{"compound": "AlF3/Mo(110) adsorption system", "method": "r2SCAN+rVV10//rev-vdW-DF2", "remark": "the same calculation in rev-vdW-DF2 missed its lab check on binding energies", "ΔG_ads (harmonic approximation, 200 °C, 10 Pa) [eV]": -1.06, "ΔG_ads (harmonic approximation, 300 °C, 10 Pa) [eV]": -0.81, "ΔG_ads (harmonic approximation, 400 °C, 10 Pa) [eV]": -0.57}
{"compound": "MoOBr3 surface species on a Mo3Si(110) slab with silicon termination", "method": "optB88-vdW//rev-vdW-DF2", "remark": "the same calculation in rev-vdW-DF2 missed its lab check on binding energies; some starts fell apart, so it may be short-lived", "ΔG_ads (harmonic approximation, 200 °C, 10 Pa) [eV]": -1.95, "ΔG_ads (harmonic approximation, 300 °C, 10 Pa) [eV]": -1.63, "ΔG_ads (harmonic approximation, 400 °C, 10 Pa) [eV]": -1.32}
{"compound": "SiF3N(CH3)2 adsorbed on Mo/Si-terminated tetragonal MoSi2(110)", "method": "rev-vdW-DF2", "remark": "this method missed its lab check on binding energies", "ΔG_ads (harmonic approximation, 200 °C, 10 Pa) [eV]": 0.69, "ΔG_ads (harmonic approximation, 300 °C, 10 Pa) [eV]": 0.97, "ΔG_ads (harmonic approximation, 400 °C, 10 Pa) [eV]": 1.25}
{"compound": "C2H4 surface species on a NbSi2(10-12) slab with silicon termination", "method": "r2SCAN+rVV10//rev-vdW-DF2", "remark": "the same calculation in rev-vdW-DF2 missed its lab check on binding energies", "ΔG_ads (harmonic approximation, 200 °C, 10 Pa) [eV]": -0.09, "ΔG_ads (harmonic approximation, 300 °C, 10 Pa) [eV]": 0.17, "ΔG_ads (harmonic approximation, 400 °C, 10 Pa) [eV]": 0.43}
{"compound": "H2O adsorbed on Si/Ti-terminated C54-TiSi2(131) (axes a < b < c)", "method": "r2SCAN+rVV10//rev-vdW-DF2", "remark": "the same calculation in rev-vdW-DF2 missed its lab check on binding energies", "ΔG_ads (harmonic approximation, 200 °C, 10 Pa) [eV]": -0.16, "ΔG_ads (harmonic approximation, 300 °C, 10 Pa) [eV]": 0.05, "ΔG_ads (harmonic approximation, 400 °C, 10 Pa) [eV]": 0.26}
{"compound": "SiI2 adsorbed on Ru/Si-terminated CsCl-type RuSi(110)", "method": "rev-vdW-DF2", "remark": "this method missed its lab check on binding energies; some starts fell apart, so it may be short-lived", "ΔG_ads (harmonic approximation, 200 °C, 10 Pa) [eV]": -1.39, "ΔG_ads (harmonic approximation, 300 °C, 10 Pa) [eV]": -1.13, "ΔG_ads (harmonic approximation, 400 °C, 10 Pa) [eV]": -0.87}
{"compound": "RuOF4/Ru(0001) adsorption system", "method": "RPBE//rev-vdW-DF2", "remark": "the same calculation in rev-vdW-DF2 missed its lab check on binding energies", "ΔG_ads (harmonic approximation, 200 °C, 10 Pa) [eV]": -1.65, "ΔG_ads (harmonic approximation, 300 °C, 10 Pa) [eV]": -1.38, "ΔG_ads (harmonic approximation, 400 °C, 10 Pa) [eV]": -1.11}
{"compound": "C2H2/Co(0001) adsorption system", "method": "RPBE//rev-vdW-DF2", "remark": "the same calculation in rev-vdW-DF2 missed its lab check on binding energies", "ΔG_ads (harmonic approximation, 200 °C, 10 Pa) [eV]": -0.85, "ΔG_ads (harmonic approximation, 300 °C, 10 Pa) [eV]": -0.59, "ΔG_ads (harmonic approximation, 400 °C, 10 Pa) [eV]": -0.34}
{"compound": "HCN/Ir(111) adsorption system", "method": "RPBE//rev-vdW-DF2", "remark": "the same calculation in rev-vdW-DF2 missed its lab check on binding energies", "ΔG_ads (harmonic approximation, 200 °C, 10 Pa) [eV]": 0.58, "ΔG_ads (harmonic approximation, 300 °C, 10 Pa) [eV]": 0.84, "ΔG_ads (harmonic approximation, 400 °C, 10 Pa) [eV]": 1.09}
{"compound": "AlBr2Cl adsorbed on Al-terminated Al3Ta(110)", "method": "RPBE//rev-vdW-DF2", "remark": "the same calculation in rev-vdW-DF2 missed its lab check on binding energies", "ΔG_ads (harmonic approximation, 200 °C, 10 Pa) [eV]": -0.13, "ΔG_ads (harmonic approximation, 300 °C, 10 Pa) [eV]": 0.13, "ΔG_ads (harmonic approximation, 400 °C, 10 Pa) [eV]": 0.40}
{"compound": "Al(N(CH3)2)Br2 adsorbed on Al/Sc-terminated Al3Sc(111)", "method": "RPBE//rev-vdW-DF2", "remark": "the same calculation in rev-vdW-DF2 missed its lab check on binding energies", "ΔG_ads (harmonic approximation, 200 °C, 10 Pa) [eV]": 0.65, "ΔG_ads (harmonic approximation, 300 °C, 10 Pa) [eV]": 0.94, "ΔG_ads (harmonic approximation, 400 °C, 10 Pa) [eV]": 1.23}
{"compound": "cyclopentadiene adsorbed on Ni(111)", "method": "rev-vdW-DF2", "remark": "this method missed its lab check on binding energies", "ΔG_ads (harmonic approximation, 200 °C, 10 Pa) [eV]": -0.43, "ΔG_ads (harmonic approximation, 300 °C, 10 Pa) [eV]": -0.16, "ΔG_ads (harmonic approximation, 400 °C, 10 Pa) [eV]": 0.11}
{"compound": "SiCl3CH3 adsorbed on Co/Si-terminated CoSi(100)", "method": "r2SCAN+rVV10//rev-vdW-DF2", "remark": "the same calculation in rev-vdW-DF2 missed its lab check on binding energies; an adsorbed state has a lower form, perhaps behind a barrier; the slab's lower magnetic state isn't used", "ΔG_ads (harmonic approximation, 200 °C, 10 Pa) [eV]": 0.45, "ΔG_ads (harmonic approximation, 300 °C, 10 Pa) [eV]": 0.70, "ΔG_ads (harmonic approximation, 400 °C, 10 Pa) [eV]": 0.94}
{"compound": "SiO adsorbed on Si-terminated NiSi2(111)", "method": "optB88-vdW//rev-vdW-DF2", "remark": "the same calculation in rev-vdW-DF2 missed its lab check on binding energies", "ΔG_ads (harmonic approximation, 200 °C, 10 Pa) [eV]": -1.29, "ΔG_ads (harmonic approximation, 300 °C, 10 Pa) [eV]": -1.03, "ΔG_ads (harmonic approximation, 400 °C, 10 Pa) [eV]": -0.78}
{"compound": "CF4/W(110) adsorption system", "method": "rev-vdW-DF2", "remark": "this method missed its lab check on binding energies", "ΔG_ads (harmonic approximation, 200 °C, 10 Pa) [eV]": 0.90, "ΔG_ads (harmonic approximation, 300 °C, 10 Pa) [eV]": 1.10, "ΔG_ads (harmonic approximation, 400 °C, 10 Pa) [eV]": 1.30}
{"compound": "atomic Br adsorbed on Al-terminated γ-TiAl(110)", "method": "rev-vdW-DF2", "remark": "this method missed its lab check on binding energies", "ΔG_ads (harmonic approximation, 200 °C, 10 Pa) [eV]": -2.15, "ΔG_ads (harmonic approximation, 300 °C, 10 Pa) [eV]": -1.95, "ΔG_ads (harmonic approximation, 400 °C, 10 Pa) [eV]": -1.75}
{"compound": "HCl adsorbed on δ-Ni2Si(100) (b < a < c setting) with Ni termination", "method": "r2SCAN+rVV10//rev-vdW-DF2", "remark": "the same calculation in rev-vdW-DF2 missed its lab check on binding energies; some starts fell apart, so it may be short-lived", "ΔG_ads (harmonic approximation, 200 °C, 10 Pa) [eV]": 0.39, "ΔG_ads (harmonic approximation, 300 °C, 10 Pa) [eV]": 0.59, "ΔG_ads (harmonic approximation, 400 °C, 10 Pa) [eV]": 0.78}
{"compound": "CH3OH/Rh(111) adsorption system", "method": "optB88-vdW//rev-vdW-DF2", "remark": "the same calculation in rev-vdW-DF2 missed its lab check on binding energies", "ΔG_ads (harmonic approximation, 200 °C, 10 Pa) [eV]": 0.48, "ΔG_ads (harmonic approximation, 300 °C, 10 Pa) [eV]": 0.71, "ΔG_ads (harmonic approximation, 400 °C, 10 Pa) [eV]": 0.93}
{"compound": "CH3CN on Al/Ni-terminated NiAl(110)", "method": "r2SCAN+rVV10//rev-vdW-DF2", "remark": "the same calculation in rev-vdW-DF2 missed its lab check on binding energies", "ΔG_ads (harmonic approximation, 200 °C, 10 Pa) [eV]": -0.14, "ΔG_ads (harmonic approximation, 300 °C, 10 Pa) [eV]": 0.11, "ΔG_ads (harmonic approximation, 400 °C, 10 Pa) [eV]": 0.36}
{"compound": "Al(C2H5)2(EtCp) adsorbed on Al-terminated RuAl(100)", "method": "r2SCAN+rVV10//rev-vdW-DF2", "remark": "the same calculation in rev-vdW-DF2 missed its lab check on binding energies", "ΔG_ads (harmonic approximation, 200 °C, 10 Pa) [eV]": -0.19, "ΔG_ads (harmonic approximation, 300 °C, 10 Pa) [eV]": 0.14, "ΔG_ads (harmonic approximation, 400 °C, 10 Pa) [eV]": 0.47}
{"compound": "CH3NCH2 adsorbed on Si-terminated tetragonal WSi2(112)", "method": "r2SCAN+rVV10//rev-vdW-DF2", "remark": "the same calculation in rev-vdW-DF2 missed its lab check on binding energies; the surface itself rearranges", "ΔG_ads (harmonic approximation, 200 °C, 10 Pa) [eV]": -0.50, "ΔG_ads (harmonic approximation, 300 °C, 10 Pa) [eV]": -0.23, "ΔG_ads (harmonic approximation, 400 °C, 10 Pa) [eV]": 0.04}
{"compound": "CH3C(CH2)NH2 on Ni/Si-terminated NiSi(111)", "method": "rev-vdW-DF2", "remark": "this method missed its lab check on binding energies", "ΔG_ads (harmonic approximation, 200 °C, 10 Pa) [eV]": -0.80, "ΔG_ads (harmonic approximation, 300 °C, 10 Pa) [eV]": -0.50, "ΔG_ads (harmonic approximation, 400 °C, 10 Pa) [eV]": -0.19}
{"compound": "AlBrI2 surface species on an Al3Ti(110) slab with aluminum termination", "method": "optB88-vdW//rev-vdW-DF2", "remark": "the same calculation in rev-vdW-DF2 missed its lab check on binding energies", "ΔG_ads (harmonic approximation, 200 °C, 10 Pa) [eV]": -0.95, "ΔG_ads (harmonic approximation, 300 °C, 10 Pa) [eV]": -0.67, "ΔG_ads (harmonic approximation, 400 °C, 10 Pa) [eV]": -0.41}
{"compound": "SiH3OCH3 surface species on a TaSi2(10-12) slab with silicon termination", "method": "rev-vdW-DF2", "remark": "this method missed its lab check on binding energies", "ΔG_ads (harmonic approximation, 200 °C, 10 Pa) [eV]": 0.10, "ΔG_ads (harmonic approximation, 300 °C, 10 Pa) [eV]": 0.36, "ΔG_ads (harmonic approximation, 400 °C, 10 Pa) [eV]": 0.63}